{"formula": "rearranged form of amorphous HfO2 with F, then modified (O replaced by 2 F: 3.3 per nm²)", "case": "recoil ejection of HfF from the surface, kick along the outward normal to the group HfF as a whole, which has 6 Hf-F bonds to the surface and whose Hf lies 1.82 Å below the highest atom, 1.19 nm² cell at 0 K", "xc": "HSE06 on r²SCAN geometries", "remark": "not checked against measurements; a learned potential made the glass", "frozen-atom removal energy (to take neutral HfF far away with every atom frozen) [eV]": 23.12}
{"formula": "α-quartz SiO2(10-10) with 7.6 vicinal silanols per nm²", "case": "In atom (bonded to 3 C, and to O of the surface) of intact adsorbed InMe3, coverage 0.76 per nm²", "xc": "PBEsol ΔSCF on r²SCAN+rVV10 geometries", "remark": "not checked against measurements", "core-level In 3d5/2 binding-energy shift (relative to In bonded to 3 C in gaseous InMe3) [eV]": -0.98}
{"formula": "IrAl", "sg": "Pm-3m", "case": "Mn on Ir's site", "xc": "RPBE on r²SCAN geometries", "remark": "not checked against measurements; may not be converged with the cell's size", "solution energy (against bulk Mn and bulk Ir) [eV]": 0.67}
{"formula": "cassiterite (SnO2)", "case": "O-site S (S_O), total spin moment of 0 μB in the +6 charge state and 1 μB in the +5 charge state, with a metastable structure in the +5 charge state", "xc": "HISS", "remark": "it has rearranged away from the named sites; one charge is never the lowest (negative U); the same atoms are lower as another defect; an unsure charge correction; one vibration describes it poorly; such barriers missed their lab check, and real ones can be far lower", "classical capture barrier from the configuration-coordinate curves (hole capture at charge +5) [eV]": 0.12}
{"formula": "vacancy-compensated Ga-doped Pca2₁ ZrO2, Ga on 6.25% of cation sites and vacancies on 1.56% of O sites", "case": "epitaxial constraint: polar phase (111), biaxial strain +2%, orientation of lowest energy for this phase, 1 SQS, Zr30Ga2O63", "xc": "r²SCAN+rVV10", "volume per cation site [Å³]": 34.37, "mean in-plane stress (positive if tensile) [GPa]": 4.6}
{"formula": "cubic Y2O3", "sg": "Ia-3", "case": "Ge on Y's site next to N on O's site, charge -2, on the Y site with 6 O at 2.28 Å", "xc": "DFT (r2SCAN)", "Bader charge of O (one atom 2.4 Å from the defect's centre) [e]": -1.43, "Bader charge of O (one atom 2.5 Å from the defect's centre) [e]": -1.42, "Bader charge of Y (one atom 2.6 Å from the defect's centre) [e]": 2.16, "Bader charge of Y (one atom 2.7 Å from the defect's centre) [e]": 2.17, "Bader charge of Y (one atom 3.0 Å from the defect's centre) [e]": 2.17, "Bader charge of O (one atom 3.1 Å from the defect's centre) [e]": -1.43}
{"formula": "amorphous InGaZnO4", "case": "In atom (bonded to 5 O; 3.78 Å from the defect) at an O vacancy holding one H (charge -1; as H on metal; the missing O was bonded to 1 In and 2 Ga; nearest metals Ga at 1.7 Å, Ga at 1.8 Å, In at 2.4 Å, Zn at 2.8 Å and Zn at 3.2 Å)", "xc": "LAK on r²SCAN geometries", "remark": "such values missed their lab check, which had only other elements; a learned potential made the glass; metals trap two of the electrons, and in HSE06 such forms are almost never as stable as charge +1", "quadrupole coupling C_Q of ¹¹⁵In [MHz]": 219}
{"formula": "amorphous In-Ga oxide (In:Ga = 1:2)", "case": "In atom (with a share of the trapped electrons; neighbours O at 2.12, 2.14 and 2.16 Å; nearest metal Ga at 2.74 Å; 1.78 Å from the defect) at an O vacancy (charge 0; the missing O was bonded to 2 In and 1 Ga; nearest metals In at 1.8 Å, Ga at 1.8 Å, In at 2.5 Å, Ga at 3.6 Å and Ga at 3.6 Å)", "xc": "HSE06 ΔSCF on r²SCAN geometries", "remark": "not checked against measurements; a learned potential made the glass", "core-level In 3d binding-energy shift (relative to its element's mean in the defect-free film) [eV]": 0.02}
{"formula": "rock salt GaN with Be on 16.7% of the cation sites and Si on 16.7% of the cation sites", "case": "stress-free, one quasi-random Ga32Be8Si8N48 cell", "xc": "r²SCAN+rVV10", "effective coordination number of N": 4.5, "mean bond length of N [Å]": 1.962}
{"formula": "amorphous In-Ga-Zn-O (In:Ga:Zn = 2:3:1)", "case": "In atom (neighbours O at 2.07, 2.08, 2.11, 2.14 and 2.19 Å; nearest metal Ga at 3.14 Å; 5.97 Å from the defect) at an O vacancy with one H 6.0 Å away (charge 0; as H on metal; the missing O was bonded to 1 In and 2 Ga; the metals nearest to the vacant site are In at 2.0 Å, Zn at 2.2 Å, Ga at 2.5 Å, Ga at 3.0 Å and In at 3.1 Å)", "xc": "HSE06 on r²SCAN geometries", "remark": "not checked against measurements; a learned potential made the glass; this method's Ga and In couplings were 30 to 70% too small in two measured radicals; the isotropic part lacks core polarization; this form is never the stable one in HSE06", "isotropic ¹¹⁵In hyperfine coupling [MHz]": 30.4, "principal ¹¹⁵In hyperfine value (smallest in size) [MHz]": 29.4, "principal ¹¹⁵In hyperfine value (middle in size) [MHz]": 30.3, "principal ¹¹⁵In hyperfine value (largest in size) [MHz]": 31.4}
{"formula": "the reaction CH3C(CH2)N* → CH3CN* + CH2* on Si-terminated CoSi2(111) precovered with 16.1 Si per nm²", "case": "1.12 nm² cell", "xc": "harmonic transition-state theory on r²SCAN+rVV10//rev-vdW-DF2", "remark": "the same calculation in rev-vdW-DF2 missed its lab check on clean surfaces' barriers", "log10 of the forward rate constant in s⁻¹ (200 °C)": -7.7, "log10 of the forward rate constant in s⁻¹ (300 °C)": -4.1, "log10 of the forward rate constant in s⁻¹ (400 °C)": -1.5, "log10 of the backward rate constant in s⁻¹ (300 °C, per site at unit coverages)": 7.6}
{"formula": "amorphous In-Zn oxide (In:Zn = 5:1)", "case": "In atom (bonded to 6 O at 2.10 to 2.44 Å), defect-free, quenched sample 7", "xc": "DFT (r2SCAN)", "remark": "such values missed their lab check, which had only other elements; a learned potential made the glass", "quadrupole coupling C_Q of ¹¹⁵In [MHz]": -235, "field-gradient asymmetry η": 0.86}
{"formula": "alpha-Al2O3", "case": "N-Ga pair (N_O–Ga_Al), charge 0, spin 1/2, about C1 symmetry, nucleus: Al with 5 O at 1.84 to 2.02 Å and 1 N at 2.01 Å, 2.01 Å from the atom with the most spin", "xc": "r²SCAN on HSE06 geometries", "remark": "the isotropic part lacks core polarization", "isotropic ²⁷Al hyperfine coupling a [MHz]": 3.72, "axial ²⁷Al hyperfine coupling b (A∥ = a + 2b) [MHz]": 3.66}
{"formula": "bare β-Si3N4 (0001) surface", "case": "N atom (in C8H19N2Si; bonded to C and Si, and to Si of the surface; N-C 1.49 Å, N-Si 1.75 Å, N-surface Si 1.71 Å) of reacted SiH2(NHtBu)2 (split into C8H19N2Si (on N and Si), H (on Si) and 2 × H (on N)), coverage = 0.67/nm2", "xc": "PBEsol ΔSCF on r²SCAN+rVV10 geometries", "remark": "its lab check passed, but had no case like this; the surface is metastable, as it has a lower form; other products may be lower", "core-level N 1s binding energy (from the vacuum level of the adsorbate-free surface, calibrated to one measured line) [eV]": 403.19, "core-level N 1s binding-energy shift (relative to the substrate's own line) [eV]": 0.38}
{"formula": "zinc-blende ZnSe", "sg": "F-43m", "case": "Zn-site Pb (Pb_Zn), total magnetic moment 0 μB for q = +2 and 1 μB for q = +1", "xc": "hybrid DFT (HSE06)", "remark": "such values missed their lab check", "relaxation energy (charge +2, from the geometry of charge +1) [eV]": 0.36, "Huang Rhys factor (charge +2, from the geometry of charge +1)": 17, "effective phonon energy (charge +2, along the +2/+1 configuration coordinate) [meV]": 20, "relaxation energy (charge +1, from the geometry of charge +2) [eV]": 0.42, "Huang Rhys factor (charge +1, from the geometry of charge +2)": 20, "effective phonon energy (charge +1, along the +2/+1 configuration coordinate) [meV]": 20}
{"formula": "LiF (100) surface", "case": "ligand transfer F* + PCl3 → Cl* + PFCl2, which hands Cl to a top Li atom (originally bonded to 5 F), 1.18 nm² slab cell", "xc": "RPBE//r²SCAN+rVV10", "remark": "not checked against measurements", "adsorption energy before reaction (negative if bound) [eV]": 0.24, "reaction energy (from the separated reactants to the separated products, in the surface's lowest form found) [eV]": 0.22}
{"formula": "amorphous In-Ga-Zn oxide (In:Ga:Zn = 1:3:6)", "case": "O atom (bonded to 3 Zn; 3.79 Å from the defect) at interstitial H (charge +1; as a hydroxyl; nearest metals Zn at 2.2 Å, Zn at 2.4 Å, Ga at 2.4 Å, In at 2.7 Å and Zn at 2.8 Å)", "xc": "LAK on r²SCAN geometries", "remark": "such values missed their lab check; a learned potential made the glass", "quadrupole coupling C_Q of ¹⁷O [MHz]": 1.83}
{"formula": "CoCl2(10-14) with one added CoCl2 unit", "case": "ligand transfer Cl* + Hacac → acac* + HCl, which hands acac to the added Co atom (originally bonded to 4 Cl), 1.49 nm² cell", "xc": "rev-vdW-DF2//r²SCAN+rVV10", "remark": "not checked against measurements", "adsorption energy before reaction (negative if bound) [eV]": -1.29, "reaction energy (from the separated reactants to the separated products) [eV]": -0.54, "reaction energy (from the separated reactants to the adsorbed products, before desorption) [eV]": -0.81, "desorption energy of the gaseous product [eV]": 0.27}
{"formula": "gas-phase dissociative electron attachment e⁻ + SbMe2(NHtBu) → SbMe(NHtBu) + CH3⁻", "xc": "PBE0-D3(BJ)//ωB97X-D3(BJ)", "remark": "not checked against measurements", "thermochemical threshold energy at 0 K [eV]": 2.45}
{"formula": "trigonal Al3 Ni2", "sg": "P-3m1", "case": "Ga diffusion via vacancies, at a Ni lattice site with a paired Ni vacancy, rich limits bounded by the pure elements or by spontaneously forming vacancies, no competing compounds included", "xc": "optB86b-vdW on r²SCAN geometries", "remark": "the same calculation in r2SCAN missed its lab check; the whole cell distorts, so it may depend on the cell's size; an upper bound; diffusion in real samples may be far faster", "activation energy of diffusion with equilibrium vacancies (Ni-rich) [eV]": 4.42, "activation energy of diffusion with equilibrium vacancies (Al-rich) [eV]": 2.87}
{"formula": "amorphous ternary oxide containing indium and zinc in a mole ratio of 2 to 1", "case": "Zn atom (bonded to 5 O; 3.08 Å from the defect) at an O vacancy holding one H (charge -1; as H on metal; the missing O was bonded to 4 In; nearest metals In at 2.0 Å, In at 2.2 Å, In at 2.3 Å, In at 2.6 Å and Zn at 3.5 Å)", "xc": "LAK on r²SCAN geometries", "remark": "such values missed their lab check; a learned potential made the glass; it may ionize in a larger cell; metals trap two of the electrons, and in HSE06 such forms are almost never as stable as charge +1", "quadrupole coupling C_Q of ⁶⁷Zn [MHz]": 23.3}
{"formula": "first transition state in the aqueous cleavage of the Si-Si bond of SiH(OH)2-SiH3 (a cluster model of silicon) by HF with H3O⁺", "case": "3 further explicit waters, etchant at 1 mol/L, its parts already together, associative path; at this point: Si-F forms and 2 H transfers", "xc": "B3LYP-D4/C-PCM", "Si-Si distance (bond to the leaving group) [Å]": 2.352, "magnitude of the imaginary frequency [cm-1]": 413, "Si-F distance (forming bond) [Å]": 1.980, "angle between the forming bond and the bond to the leaving group [degrees]": 83}
{"formula": "SnS-type monolayer of PbGeS2 (Ge and S above, Pb and S below)", "case": "with the ferroelectric distortion removed, cell fully relaxed", "xc": "DFT (r2SCAN)", "remark": "not checked against measurements", "energy relative to the polar form [meV per 4-atom cell]": 190.52}
{"formula": "amorphous ternary oxide containing indium and gallium in a mole ratio of 1 to 5", "case": "Ga atom (bonded to 4 O; to 5 O without the defect; 2.22 Å from the defect) at an O vacancy (charge +2; the missing O was bonded to 2 In and 2 Ga; nearest metals Ga at 1.7 Å, Ga at 2.2 Å, In at 2.5 Å, In at 2.9 Å and Ga at 3.1 Å)", "xc": "DFT (r2SCAN)", "remark": "not checked against measurements; a learned potential made the glass; includes a lasting rearrangement of the glass; without the cell's charged background, about 0.2 eV higher per unit of positive charge; with the core hole its sign may differ", "initial-state Ga 1s binding-energy shift (relative to its element's mean in the defect-free film) [eV]": 0.58, "initial-state Ga 1s binding-energy shift (relative to the same atom without the defect) [eV]": 0.32}
{"formula": "the reaction SiH2I2* → SiH2I* + I* on Co/Si-terminated CoSi(100) precovered with 20.5 Co per nm²", "case": "1.17 nm² cell", "xc": "optB88-vdW//rev-vdW-DF2", "remark": "the same calculation in rev-vdW-DF2 missed its lab check on clean surfaces' barriers; it binds differently on the clean surface; further bonds break past the saddle", "energy of the transition state less that on the clean surface, both relative to the gas [eV]": 0.93}
{"formula": "amorphous In-Ga-Zn oxide (In:Ga:Zn = 4:1:1)", "case": "O atom (bonded to 3 In and 1 Zn at 2.07 to 2.19 Å), defect-free, quenched sample 5", "xc": "DFT (r2SCAN)", "remark": "such values missed their lab check; a learned potential made the glass; the sign means little, as η is near 1", "quadrupole coupling C_Q of ¹⁷O [MHz]": 1.94, "field-gradient asymmetry η": 0.95}
{"formula": "CuAu-I ordered InGaAs2", "sg": "P-4m2", "case": "Au on Ga's site, net spin 0 μB at charge 0 and 1 μB at charge -1", "xc": "DFT (r2SCAN)", "remark": "the spin is unsure", "mass-weighted displacement ΔQ between the charge states (0/-1) [amu^½ Å]": 1.79, "largest displacement of an atom between the charge states (0/-1) [Å]": 0.06}
{"formula": "clean CoO(100)", "case": "reaction Co* + 2 HCl(g) + 2 NH3(g) → Co vacancy holding 2 H + CoCl2(NH3)2(g) at a top Co atom (originally bonded to 5 O), 1.42 nm² slab cell", "xc": "HSE06-D3(BJ)//r²SCAN+rVV10", "remark": "not checked against measurements; a structure isn't fully relaxed; another spin state is close in energy", "overall reaction energy per atom removed [eV]": -2.03}
{"formula": "(Zn, O)-codoped rock-salt Al0.67Sc0.33N with 4.17% of the cations replaced by Zn and 4.17% of the anions by O", "case": "cell and ions relaxed to zero stress, single Al30Sc16Zn2N46O2 SQS cell", "xc": "r²SCAN+rVV10", "mean Bader charge of Al [e]": 2.52, "mean Bader charge of Sc [e]": 1.90, "mean Bader charge of Zn [e]": 1.16, "mean Bader charge of N [e]": -2.29, "mean Bader charge of O [e]": -1.61}
{"formula": "amorphous In-Ga-Zn-O (In:Ga:Zn = 3:1:2)", "case": "O atom (bonded to 1 Ga and 2 Zn; 3.02 Å from the defect) at an O vacancy with one H 3.6 Å away (charge -1; as H on metal; the missing O was bonded to 3 In and 1 Ga; the metals nearest to the vacant site are Zn at 1.5 Å, Ga at 1.6 Å, In at 2.5 Å, Zn at 2.8 Å and Zn at 3.5 Å)", "xc": "HSE06 on r²SCAN geometries", "remark": "such values missed their lab check; a learned potential made the glass; it may ionize in a larger cell; metals trap two of the electrons, and in HSE06 such forms are almost never as stable as charge +1", "quadrupole coupling C_Q of ¹⁷O [MHz]": 5.26}
{"formula": "diamond cubic Si", "sg": "Fd-3m", "case": "F-Bi pair (F_i–Bi_Si), lowest-energy configuration for each charge state", "xc": "hybrid DFT (HSE06)", "remark": "the pair may not be bound", "transition level above the valence band top at a hydrostatic volume change of -1.5% (+2/0) [eV]": 0.102, "transition level above the valence band top at a hydrostatic volume change of +1.5% (+2/0) [eV]": 0.160, "transition level above the valence band top at +2% biaxial strain in the (001) plane in the most favourable orientation (+2/0) [eV]": 0.019, "transition level above the valence band top at -1% strain under uniaxial stress along [110] in the most favourable orientation (+2/0) [eV]": 0.067, "transition level above the valence band top at +1% strain under uniaxial stress along [110] in the most favourable orientation (+2/0) [eV]": 0.125}
{"formula": "cubic Cu3 Pt1", "sg": "Pm-3m", "case": "decohesion between adjacent (111) planes, L1_2 phase", "xc": "DFT (r2SCAN)", "remark": "this method missed its lab check; leaves out plastic flow and lattice trapping", "Griffith mode-I fracture toughness (lowest over the crack front's directions) [MPa m^0.5]": 0.78, "Griffith mode-I fracture toughness (highest over the crack front's directions) [MPa m^0.5]": 0.80}